- La$_4$Se$_3$OAt$_4$ (space group Cm): rVV10 (remark: doubtful) electron effective mass 1.98 m_e
- BaRhGeSi2 (space group I4mm): HSEsol volume 19.2 Å³/atom